First-principles data

compound  system  method  remark  ground-state q$_{Bader}$(Ir) [e]  Bader charge on Ir in the core-hole state, including the charge of the hole [e]
adsorbate-free Ir(111)  surface Ir atom (bonded to 9 Ir, and to C of the adsorbate; 0.1 Å above the adsorbate-free surface's top heavy atom) beside intact adsorbed HCHO, surface coverage 0.98 nm⁻²  r2SCAN on r2SCAN+rVV10 geometries  at best metastable, as a reacted form is lower  0.05  -0.13